| Crystal | Symmetry | Method | Remark | Result |
|---|---|---|---|---|
| Bi8Te3 | R-3m | r2SCAN+D4 | only rough, in a semimetal | principal plasma energy ratio ħω_p,mid/ħω_p,max 1 |
| Co3 Sc2 Si5 | Ibam | r2SCAN meta-GGA | - | principal plasma energy ratio ħω_p,mid/ħω_p,max 0.94; solar absorptance of a flat surface 50 %; T_vis (daylight, 200 nm thick film) 0.00 %; −ε1/ε2 at 555 nm 0.00; spectral reflectance at 555 nm 45 %; variation of reflectance R with polarisation at 555 nm 10 points |
| Au3 Cs6 Hg1 | P2₁/m | r2SCAN meta-GGA | - | principal plasma energy ratio ħω_p,mid/ħω_p,max 0.70; solar absorptance of a flat surface 71 %; T_vis (daylight, 10 nm thick film) 81 %; −ε1/ε2 at 633 nm 0.00; spectral reflectance at 633 nm 17 %; variation of reflectance R with polarisation at 633 nm 13 points |
| Th5Sn4 | P63/mcm | r2SCAN+rVV10 | - | principal plasma energy ratio ħω_p,mid/ħω_p,max 0.51; solar absorptance of a flat surface 42 %; T_vis (daylight, 10 nm thick film) 19 %; −ε1/ε2 at 633 nm 0.00; spectral reflectance at 633 nm 56 %; variation of reflectance R with polarisation at 633 nm 1 points |